Calculated properties

When Au$_{3}$Nb (P4/mmm) is calculated with PET-MAD-S 1.6 (machine-learned potential), the modulus of rigidity (Hill average) is 38.41 GPa, the VRH Young's modulus is 105.3 GPa, the second-order elastic constant C$_{11}$ is 208.2 GPa, the second-order elastic constant C$_{12}$ is 115.0 GPa, the second-order elastic constant C$_{13}$ is 106.3 GPa and the second-order elastic constant C$_{33}$ is 163.9 GPa.